First-principles data

We ran PET-OMAD-S (machine-learned potential) on Mo6IrAu [Pm-3, cubic] ((110)-plane biaxial strain: +1%) and found that its V/N is 15 Å3/atom.
We ran LDA on Ti2S3O [Amm2, orthorhombic] (+0.8% uniaxial strain parallel to [010]) and found that its V/N is 16 Å3/atom.